intermetallic Mg<sub>3</sub>Y<sub>3</sub>Pt<sub>2</sub>Al (P31m) by HSEsol → density of states N(E) averaged over approximately E<sub>F</sub> ± 0.4 eV 0.597 states/eV per atom